DFT results

| Formula | Symmetry | Functional | Remark | Formation energy per atom [eV atom⁻¹] | lab value |
|---|---|---|---|---|---|
| orthorhombic Y2ScGaN4 | Pmmm, orthorhombic | MACE-MPA-0+D3(BJ) (machine-learned potential) | - | -1.35 | - |
| Ca2HfZrP4 | P2/m | LAK | doubtful: it includes the strain energy of another functional's geometry | -1.40 | - |
| monoclinic InGa3P2Bi2 | Pm, monoclinic | LAK | doubtful: it includes the strain energy of another functional's geometry | -0.13 | - |
| Ga6PAs4Sb | P3m1 | r²SCAN | - | -0.39 | - |
| orthorhombic CdIn2SiAs2P2 | Fmm2, orthorhombic | r2SCAN+rVV10 | - | -0.28 | - |
| hexagonal SrPdSb | P63/mmc, hexagonal | PBEsol | - | -0.89 | - |
| MoPAs | Cmc21 | BEEF-vdW | - | -0.36 | - |
| monoclinic Cs3K3BrCl2I3 | Cm, monoclinic | LDA | - | -2.19 | - |
| Ga5Al3N8 | R3m | PBEsol | - | -0.90 | - |
| trigonal BaAlP2O8 | P-3m1, trigonal | SCAN+rVV10 | - | -2.88 | - |
| monoclinic In2Al2Te5S | Cm, monoclinic | r2SCAN+D3(BJ) | - | -0.47 | - |
| hexagonal BiSeBr | P63mc, hexagonal | SCAN+rVV10 | - | -0.61 | - |
| InAl4AsSb4 | R3m | AM05 | doubtful: it includes the strain energy of another functional's geometry | -0.11 | - |
| orthorhombic Mg3ZrTi2Pd6 | Immm, orthorhombic | HSE06 | - | -0.74 | - |
| trigonal Pd2Ga3 | P-3m1, trigonal | r2SCAN+D3(BJ) | - | -0.55 | - |
| trigonal TiCr2CN2 | P3m1, trigonal | BEEF-vdW | - | -0.49 | - |
| tetragonal Hf2TaVC4 | I4/mmm, tetragonal | r²SCAN | - | -0.82 | - |
| rhombohedral Cu2TeBr6 | R-3, rhombohedral | vdW-DF2 | - | -0.60 | - |
| monoclinic GaSe | C2/m, monoclinic | r2SCAN+rVV10 | - | -0.66 | GaSe (phase not stated): formation enthalpy = -161.2 kJ/mol |
| orthorhombic Cs4Zn4As3P | Imm2, orthorhombic | r²SCAN | - | -0.56 | - |
| tetragonal GdSeF | P4/nmm, tetragonal | SevenNet-l3i5+D3(BJ) (machine-learned potential) | - | -2.97 | - |
| Ga2AlBN4 | P-42m | HSE06 | - | -0.75 | - |
| hexagonal MgPtP | P-6m2, hexagonal | HSE06 | doubtful: it includes the strain energy of another functional's geometry | -0.74 | - |
| orthorhombic ZnHg3SSe2Te | Pmm2, orthorhombic | PBEsol | - | -0.28 | - |